First-principles data

a dielectric-dependent hybrid + SOC gives the junction between LaScO3 and PbSn0.5Zr0.5O3 grown on BaSnO3(001) (remark: this method failed a lab check: barrier for electrons) an electron barrier from LaScO3 into PbSn0.5Zr0.5O3 of -2.071 eV.

HSE06 + SOC gives the junction between Ga0.25In0.75P and AlSb0.6875P0.3125 grown on InP(001) an electron barrier from Ga0.25In0.75P into AlSb0.6875P0.3125 of 0.515 eV, a hole barrier from Ga0.25In0.75P into AlSb0.6875P0.3125 of -0.503 eV, a theoretical bandgap of Ga0.25In0.75P of 1.337 eV and a theoretical bandgap of AlSb0.6875P0.3125 of 1.349 eV.

HSE06 + SOC predicts that the junction between In0.125Ga0.875As0.6875P0.3125 and AlAs grown on GaAs(001) has an electron barrier from In0.125Ga0.875As0.6875P0.3125 into AlAs of 0.063 eV, a hole barrier from In0.125Ga0.875As0.6875P0.3125 into AlAs of 0.469 eV, a theoretical bandgap of In0.125Ga0.875As0.6875P0.3125 of 1.439 eV and a theoretical bandgap of AlAs of 1.971 eV.

HSE06 + SOC predicts that the junction between GaAs and Si0.03125Ge0.90625Sn0.0625 grown on Ge(110) (remark: this method failed a lab check: barrier for electrons) has an electron barrier from GaAs into Si0.03125Ge0.90625Sn0.0625 of -0.084 eV.